DFT (r2SCAN) run on Sc₆SiSn₂Te₃ in C2/m, at p = 2 GPa (remark: without LO-TO splitting) finished: highest optical phonon frequency at Γ = 306 cm⁻¹